When Ag substituting for Hf in tetragonal SrHfO3 (I4/mcm) (1 in 6) is calculated with GGA-PBEsol (remark: doubtful), the total magnetic moment per cell is 0.348 Bohr magnetons and the largest local magnetic moment (spin contribution) is 0.114 Bohr magnetons.